First-principles data

When a cluster of 3 zinc atoms on the bare (001) face of C54 TiSi₂ (best structure found, including reacted configurations) is calculated with r2SCAN+rVV10 (remark: it reacts with the surface, and a lower structure may well be missing; the thin slab distorts; the surface is metastable, as it has a lower form), the shortest Zn-Zn internuclear distance in the cluster is 2.50 angstrom, the d_min to surface Si is 2.38 angstrom, the cluster net charge from Bader analysis is -0.27 e, the net Hirshfeld spin moment of the cluster is 0.0 Bohr magnetons and the E_adh (vs. isolated cluster at its as-adsorbed geometry, positive if bound) is 4.85 eV.
When a 5-atom zinc nucleus on the clean MgO(100) surface (most stable horizontal arrangement) is calculated with r2SCAN+rVV10, the shortest Zn-Zn internuclear distance in the cluster is 2.48 angstrom, the d_min to surface O is 2.29 angstrom, the cluster net charge from Bader analysis is -0.19 e, the net Hirshfeld spin moment of the cluster is 0.0 Bohr magnetons and the E_adh (vs. isolated cluster at its as-adsorbed geometry, positive if bound) is 1.88 eV.